crystal & space group & case & functional & mean atomic volume [A^3/atom] \\
\hline
MoPt3Zn2 & P4/mmm & - & HSE06 & 14.5 \\
L21 Co2MnSb & - & - & LDA & 12.6 \\
PtNiIrAl3 & P4mm & - & HISS+SOC & 13.0 \\
MgZr3 & I4/mmm & - & BEEF-vdW & 22.6 \\
Sc6AlGaN2 & Fm-3m & - & HISS+SOC & 16.7 \\
BiCl6K2Li & R3 & - & HSE06 & 28.4 \\
CaSc2HfO6 & R-3 & - & r2SCAN+rVV10 & 13.8 \\
CuIn2Nb & P4/mmm & - & r²SCAN & 18.0 \\
ZnGa2Te4 & P-42m & - & GGA-PBEsol & 29.4 \\
Co4HfNbSi4 & Cmmm & uniaxially strained by +2.4% along [100] & HSE12s & 12.7 \\
YGa4AlP6 & P3m1 & - & vdW-DF3-opt1 & 21.8 \\
In3BAsSb3 & Pm & - & LDA & 27.7 \\